DFT results

## gas-phase reaction Al(CH3CH(CH3)O)(CH3)2 + cyclo[OSiH2OSiH2OSiH2OSiH2] → Al(OSiH2OSiH2OSiH2OSiH2OCH(CH3)2)(CH3)2, second reactant: a molecular model of a siloxane ring of four Si; surface modeled: silica
ωB97X-D3(BJ) results
entropy of the singlet transition state for step 2 of 2 relative to the separated reactants at 298 K and 1 bar: -239.6 J/(mol K)
zero-point part of the activation enthalpy with respect to the separated reactants in step 2 of the 2-step singlet mechanism: 9.2 kJ mol⁻¹

## vapor-phase conversion of RhCl(CO)$_{2}$ and SiH$_{2}$Cl$_{2}$ into RhH(CO)$_{2}$ and SiHCl$_{3}$ by exchange of ligands
ωB97X-D3(BJ) results
entropy of the singlet transition state for step 2 of 2 relative to the separated reactants at 298 K and 1 bar: -181.8 J/(mol K)
zero-point part of the activation enthalpy with respect to the separated reactants in step 2 of the 2-step singlet mechanism: -0.8 kJ mol⁻¹

## the gas-phase ligand exchange Rh(Me-amd)(CO)2 + BH3 → RhH(CO)2 + BH2N(C(CH3)(NCH3))(CH3), Me-amd: N,N'-dimethylacetamidinate
ωB97X-D3(BJ) results
entropy of the singlet transition state for step 2 of 2 relative to the separated reactants at 298 K and 1 bar: -157.8 J/(mol K)
zero-point part of the activation enthalpy with respect to the separated reactants in step 2 of the 2-step singlet mechanism: 11.5 kJ mol⁻¹

## vapor-phase conversion of IrF$_{6}$ and SiCl$_{4}$ into IrClF$_{5}$ and SiCl$_{3}$F by exchange of ligands
ωB97X-D3(BJ) results
transition-state entropy at 298 K and 1 bar (relative to the separated reactants, quartet path, step 2 of 2): -111.4 J/(mol K)
zero-point contribution to the transition-state enthalpy (relative to the separated reactants, quartet path, step 2 of 2): -2.7 kJ/mol

## gas-phase oxidative addition RhCp + SiH2Cl2 → Rh(SiH2Cl)CpCl
ωB97X-D3(BJ) results
entropy of the singlet transition state for step 2 of 2 relative to the separated reactants at 298 K and 1 bar: -178.1 J/(mol K)
zero-point part of the activation enthalpy with respect to the separated reactants in step 2 of the 2-step singlet mechanism: 3.8 kJ mol⁻¹

## gas-phase ligand exchange Ir(acac)(CO)2 + SiH(CH3)3 → IrH(CO)2 + Si(CH3)3(OC(CH3)(CHC(CH3)(O))), acac: acetylacetonate
ωB97X-D3(BJ) results
entropy of the singlet transition state for step 1 of 2 relative to the separated reactants at 298 K and 1 bar: -171.5 J/(mol K)
zero-point part of the activation enthalpy with respect to the separated reactants in step 1 of the 2-step singlet mechanism: 0.8 kJ mol⁻¹

## the gas-phase reaction Hf(MeCp)2(CH3)2 + HOSiH2OSiH2OH → Hf(OSiH2OSiH2OH)(MeCp)(CH3)2 + MeCpH, path: direct proton transfer from the second OH; second reactant: a molecular model of a pair of neighbouring silanols; surface modeled: silica; MeCpH: 1-methylcyclopentadiene
ωB97X-D3(BJ) results
entropy of the singlet transition state for step 2 of 2 relative to the separated reactants at 298 K and 1 bar: -183.8 J/(mol K)
zero-point part of the activation enthalpy with respect to the separated reactants in step 2 of the 2-step singlet mechanism: -7.5 kJ mol⁻¹

## silylation channel of the gas-phase RhCl(PF₃)₂ + SiH₂Cl₂ reaction leading to Rh(SiHCl₂)(PF₃)₂ + HCl
ωB97X-D3(BJ) results
entropy of the singlet transition state for step 2 of 2 relative to the separated reactants at 298 K and 1 bar: -172.7 J/(mol K)
zero-point part of the activation enthalpy with respect to the separated reactants in step 2 of the 2-step singlet mechanism: -5.1 kJ mol⁻¹

## the gas-phase reaction WF6 + Si(OCH3)(OSiH3)3 → W(CH3O)F5 + SiF(OSiH3)3, second reactant: a molecular model of a methoxy group; surface modeled: silica
ωB97X-D3(BJ) results
transition-state entropy at 298 K and 1 bar (relative to the separated reactants, singlet path): -221.5 J/(mol K)
zero-point contribution to the transition-state enthalpy (relative to the separated reactants, singlet path): 8.9 kJ/mol

## the gas-phase silylation Pt(acac)2 + SiH4 → Pt(SiH3)(acac) + Hacac, Hacac: acetylacetone (enol), acac: acetylacetonate
ωB97X-D3(BJ) results
entropy of the singlet transition state for step 2 of 2 relative to the separated reactants at 298 K and 1 bar: -120.6 J/(mol K)
zero-point part of the activation enthalpy with respect to the separated reactants in step 2 of the 2-step singlet mechanism: 2.5 kJ mol⁻¹

## vapor-phase conversion of Rh(CH$_{2}$CHCH$_{2}$)$_{3}$ and AlI$_{3}$ into Rh(CH$_{2}$CHCH$_{2}$)$_{2}$I and Al(CH$_{2}$CHCH$_{2}$)I$_{2}$ by exchange of ligands
ωB97X-D3(BJ) results
entropy of the singlet transition state for step 1 of 2 relative to the separated reactants at 298 K and 1 bar: -201.0 J/(mol K)
zero-point part of the activation enthalpy with respect to the separated reactants in step 1 of the 2-step singlet mechanism: 5.0 kJ mol⁻¹

## vapor-phase conversion of MoOCl$_{4}$ and Al(CH$_{3}$)$_{3}$ into MoO(CH$_{3}$)Cl$_{3}$ and Al(CH$_{3}$)$_{2}$Cl by exchange of ligands
ωB97X-D3(BJ) results
entropy of the singlet transition state for step 2 of 2 relative to the separated reactants at 298 K and 1 bar: -189.6 J/(mol K)
zero-point part of the activation enthalpy with respect to the separated reactants in step 2 of the 2-step singlet mechanism: 8.2 kJ mol⁻¹